When the reaction Hf(NMe2)4 → C8H23HfN4* + H* (by C-H scission; Hf(NMe2)4 = tetrakis(dimethylamido)hafnium) at a full inhibitor layer of (dimethylamino)dimethyl(3,3,3-trifluoropropyl)silane (bound by SiMe2(C2H4CF3)(NMe2) → SiC6H13NF3* + CH3*; 1.3 per nm²), less one molecule per cell, on clean W(110) surface (in-plane cell area 1.48 nm²) is calculated with optB88-vdW//r2SCAN+rVV10 (remark: not checked against measurements), the transition-state energy (relative to the separated reactants) is -2.07 eV, the activation barrier (from the adsorbed state) is 0.44 eV, the shift of the transition-state energy by the inhibitor (inhibited less uninhibited surface, each at its best site) is 0.85 eV and the reaction energy (from the separated reactants to the adsorbed products) is -3.24 eV.
When the reaction [C3H4F3S]* + HfCl4 → Cl* + [C3H4F3S]HfCl3 at a full inhibitor layer of CF3C2H4SH (bound by CF3C2H4SH → C3H4SF3* + ½ H2; 6.1 per nm²), less one molecule per cell, on clean Cu(111) surface (in-plane cell area 1.48 nm²) is calculated with r2SCAN+rVV10 (remark: not checked against measurements; from a constrained structure, not a true saddle; the reference layer relaxed to a lower form), the transition-state energy (relative to the separated reactants) is 1.56 eV and the activation barrier (from the adsorbed state) is 2.00 eV.